1. gaseous MgCp(SiMe3), name: (cyclopentadienyl)(trimethylsilyl)magnesium: ωB97M-V//ωB97X-D3(BJ) RMS radius of the orbital vacated by vertical ionization 1.9 Å